First-principles data

| Compound | Functional | Remark | Result |
|---|---|---|---|
| Pd gate on amorphous ZrO₂ | r2SCAN | a learned potential made the glass; this method failed a lab check: effective work function on HfO₂ | effective workfunction Φ_eff 4.96 eV |
| cubic La₂Hf₂O₇(110)/tetragonal CuInS₂(110) junction | r²SCAN+rVV10 | - | work of separation (WoS) 0.738 J m-2; shortest film–substrate distance 2.09 Å; interface dipole barrier -1.78 eV |
| GaSc gate on amorphous ZrO₂ | r2SCAN | a learned potential made the glass | vacuum WF of the gate electrode with the dielectric removed 3.17 eV; W_sep (unrelaxed) 3.74 J m-2 |
| hexagonal InGaO₃(11-20)/loellingite FeAs₂(101), coincidence cell 2 | r²SCAN+rVV10 with HSE06 band edges | - | valence band lineup (InGaO₃ measured from FeAs₂) -2.84 eV; conduction band lineup (InGaO₃ measured from FeAs₂) -0.867 eV |